{"formula": "SrPbTeO₆", "sg": "#149", "xc": "DD-RSH-CAM with spin-orbit coupling", "theoretical Eg^dir − Eg (DD-RSH-CAM) [eV]": 0.10}
{"formula": "Cu2GeSeS2", "sg": "Cc", "xc": "DD-RSH-CAM with spin-orbit coupling", "theoretical Eg^dir − Eg (DD-RSH-CAM) [eV]": 0.00}
{"formula": "HgBeS₂", "sg": "#122", "xc": "DD-RSH-CAM with spin-orbit coupling", "theoretical Eg^dir − Eg (DD-RSH-CAM) [eV]": 0.00}
{"formula": "hafnium titanate", "sg": "#18", "xc": "DD-RSH-CAM with spin-orbit coupling", "theoretical Eg^dir − Eg (DD-RSH-CAM) [eV]": 0.00}
{"formula": "Mg2Al2S5", "sg": "P-3m1", "xc": "DD-RSH-CAM", "theoretical Eg^dir − Eg (DD-RSH-CAM) [eV]": 0.16}
{"formula": "RbC3O3", "sg": "C2/m", "xc": "DD-RSH-CAM with spin-orbit coupling", "theoretical Eg^dir − Eg (DD-RSH-CAM) [eV]": 0.00}
{"formula": "barium perchlorate", "sg": "#70", "xc": "DD-RSH-CAM with spin-orbit coupling", "theoretical Eg^dir − Eg (DD-RSH-CAM) [eV]": 0.00}
{"formula": "AlGeSe", "sg": "#166", "xc": "DD-RSH-CAM with spin-orbit coupling", "theoretical Eg^dir − Eg (DD-RSH-CAM) [eV]": 0.13}
{"formula": "ScIn₃S₆", "sg": "#141", "xc": "DD-RSH-CAM with spin-orbit coupling", "theoretical Eg^dir − Eg (DD-RSH-CAM) [eV]": 0.07}
{"formula": "Cd₃ZnS₄", "sg": "#215", "xc": "DD-RSH-CAM with spin-orbit coupling", "theoretical Eg^dir − Eg (DD-RSH-CAM) [eV]": 0.00}
{"formula": "CuBeGaSe₃", "sg": "#8", "xc": "DD-RSH-CAM with spin-orbit coupling", "theoretical Eg^dir − Eg (DD-RSH-CAM) [eV]": 0.00}
{"formula": "Sr₅Ta₄O₁₅", "sg": "#164", "xc": "DD-RSH-CAM with spin-orbit coupling", "theoretical Eg^dir − Eg (DD-RSH-CAM) [eV]": 0.03}
{"formula": "GeSiS₄", "sg": "#82", "xc": "DD-RSH-CAM with spin-orbit coupling", "theoretical Eg^dir − Eg (DD-RSH-CAM) [eV]": 0.23}
{"formula": "LiNbO3-type magnesium metastannate", "xc": "DD-RSH-CAM with spin-orbit coupling", "theoretical Eg^dir − Eg (DD-RSH-CAM) [eV]": 0.10}
{"formula": "FeSi-type ruthenium monosilicide", "sg": "#198", "xc": "DD-RSH-CAM with spin-orbit coupling", "theoretical Eg^dir − Eg (DD-RSH-CAM) [eV]": 0.10}
{"formula": "AlGeTe₃", "sg": "#162", "xc": "DD-RSH-CAM with spin-orbit coupling", "theoretical Eg^dir − Eg (DD-RSH-CAM) [eV]": 0.09}